| Formula | Symmetry | Case | Method | Energy of adsorption of OOH (r²SCAN meta-GGA) [eV] |
|---|---|---|---|---|
| cubic Pd$_{3}$Se$_{4}$(111) surface | Fd-3m | slab: large | DFT-r2SCAN | 3.81 |
| rhombohedral HfCl(0001) surface | R-3m | - | DFT-r2SCAN | 5.191 |